Simulation summary

[r2SCAN+rVV10] N5H16RhO3Cl6 in R32, #155: mean electron mass = 1.90 electron masses
[r²SCAN] NbZr2Mg3N6 in C2/m, #12: states at the Fermi level per eV per atom of its element (Zr 4d) = 0.22, states at the Fermi level per eV per atom of its element (Nb 4d) = 0.92, states at the Fermi level per eV per atom of its element (N 2p) = 0.090
[r²SCAN] IrMgNaH6 in P-43m, #215: volume = 9.0 Å³ per atom
[HSE06] CdHgOSe in Pca21, #29: calculated band gap = 0.25 eV
[r²SCAN] Al2GaIr3 in P4/mmm, #123: colour CIELAB (L*) = 72, colour CIELAB (a*) = 2, colour CIELAB (b*) = 3, colour CIELAB (C*) = 4
[r2SCAN+U] W2CrYO8 in P2/c, #13: bulk modulus = 178 GPa
[r²SCAN] delafossite AgScO2 in R-3m: elastic constant (C11) = 217 GPa, elastic constant (C12) = 69.2 GPa, elastic constant (C13) = 84.1 GPa, elastic constant (C33) = 355 GPa, elastic constant (C44) = 11.3 GPa, elastic constant (C14) = -0.2 GPa
[r2SCAN shifted to the HSE06 gap] WCaON2 in P1, #1: onset of direct absorption at 1 per μm = 3.80 eV, calculated onset above band gap = 0.26 eV, onset of direct absorption at 10 per μm = 3.88 eV, direct absorption at 589 nm = 0.00 per μm, efficiency of an ideal solar cell 0.5 μm thick by direct absorption = 0.3 %
[r2SCAN+rVV10] Cr2IrTe6 in C2/m: mean Bader charge (Cr) = 0.91 e, mean Bader charge (Ir) = -0.37 e, mean Bader charge (Te) = -0.24 e
[r2SCAN+rVV10] NpAgRbSe3 in Cmcm, #63: net moment = 0.00 μB per atom
[r²SCAN] ZnIr6Fe in P4/mmm, #123: calculated band gap = 0.00 eV
[r²SCAN] Pt3CrSr2As4 in P-4m2, #115: states at the Fermi level = 0.28 per eV per atom
[r²SCAN] Pt6Y2Si in R-3m, #166: bulk modulus = 183 GPa
[r2SCAN+rVV10] Sn3MgSe4 in R-3m, #166: reflectance (450 nm) = 59 %, reflectance (550 nm) = 58 %, reflectance (633 nm) = 52 %, reflectance (650 nm) = 52 %
[r²SCAN] Al3Nb12Ta in Pmmm, #47: reflectance (450 nm) = 58 %, reflectance (550 nm) = 61 %, reflectance (633 nm) = 63 %, reflectance (650 nm) = 63 %
[r²SCAN] rubicline (AlRbSi3O8): electron density of states mass = 0.49 m_e, effective density of conduction states at 300 K = 8.7e+18 per cm³, distance to the next conduction band = 2.40 eV, hole mass = 8.0 m_e, hole density of states mass = 9.5 m_e, effective density of valence states at 300 K = 7.3e+20 per cm³
[r2SCAN+U+rVV10] MoCu2RbBr8 in P-1, #2: distance to the next valence band of its spin = 0.01 eV
[r2SCAN+U] Fe2OF3 in Amm2, #38: energy above hull = 29 meV/atom, density = 4.40 g/cm³
[r2SCAN+rVV10] ytterbium oxybromide in P4/nmm, #129: sizes of spin moments (with spin-orbit coupling, Yb) = 0.83 μB, net spin moment (with spin-orbit coupling) = 0.91 μB per formula unit
[r²SCAN] NiHf2N in Cmcm, #63: absorption of a small sphere in water (400 to 700 nm) = 19 μm²/μm³, absorption of a small sphere in water (700 to 1350 nm) = 5.6 μm²/μm³
[r²SCAN] Ga2Pd3Ba in P6/mmm, #191: colour CIELAB (L*) = 82, colour CIELAB (a*) = -1, colour CIELAB (b*) = 14, colour CIELAB (C*) = 14
[r²SCAN] Tm5Ge3C in P63/mcm: band centre from the Fermi level (filled shells, C 2p) = -1.86 eV
[r2SCAN+U+rVV10] TiRbBr3 in P-1, #2: mean Bader charge (Rb) = 0.88 e, mean Bader charge (Ti) = 1.44 e, mean Bader charge (Br) = -0.77 e
[r²SCAN] Zn15Mg2Sc2 in R-3m, #166: states at the Fermi level per eV per atom of its element (Sc 3d) = 0.97, states at the Fermi level per eV per atom of its element (Zn 3d) = 0.006